First-principles data

CdCu2GeSTe3 (010) (Cm, #8), thickness t = 4.2 Å by GGA-PBEsol → electron affinity 4.22 eV